Calculated properties

TiNbRu$_{4}$Al$_{2}$ in R$\bar{3}$m, (10$\bar{1}$0) facet, 3.7 Å film
functional: r2SCAN meta-GGA
remark: doubtful: it includes the strain energy of another functional's geometry
surface energy: 2.93 J m⁻²

Rh$_{2}$Sn in Pnma, (100) facet, 11.0 Å film
functional: PET-OMAD-S (machine-learned potential)
surface energy: 1.73 J m⁻²

NbRu$_{3}$Al$_{2}$ in P$\bar{3}$m1, (10$\bar{1}$0) facet, 3.8 Å film
functional: PET-MAD-S 1.6 (machine-learned potential)
surface energy: 2.97 J m⁻²

Cd$_{3}$HgZnTe$_{5}$ in R3m, (11$\bar{2}$0) facet, 6.9 Å film
functional: PET-OMAD-S (machine-learned potential)
surface energy: 0.25 J m⁻²

hcp Mn in P63/mmc, (0001) surface, 4.0 Å film
functional: DFT (PBE)
remark: doubtful
surface energy: 2.68 J m⁻²

AuS in P6$_{3}$mc, (10$\bar{1}$0) facet, 6.6 Å film
functional: DFT-LDA
remark: doubtful: it includes the strain energy of another functional's geometry
surface energy: 0.37 J m⁻²

Cd$_{2}$Sn$_{3}$O$_{8}$ in C2/m, (100) facet, 10.6 Å film
functional: MACE-MPA-0 (machine-learned potential)
surface energy: 0.56 J m⁻²

CuP$_{2}$ in P2$_{1}$/c, (001) facet, 10.5 Å film
functional: DFT (PBE)
surface energy: 1.13 J m⁻²

RhCo in R$\bar{3}$m, (11$\bar{2}$0) facet, 5.2 Å film
functional: DFT (PBEsol)
surface energy: 2.67 J m⁻²

FePtNi$_{2}$ in P$\bar{6}$m2, (11$\bar{2}$0) facet, 6.6 Å film
functional: DFT (PBE)
surface energy: 1.96 J m⁻²

chalcopyrite CuAlS$_{2}$, (110) facet, 7.4 Å film
functional: DFT (PBEsol)
surface energy: 0.61 J m⁻²

TiSi in Cmmm, (010) facet, 6.2 Å film
functional: DFT-LDA
remark: doubtful: it includes the strain energy of another functional's geometry
surface energy: 1.48 J m⁻²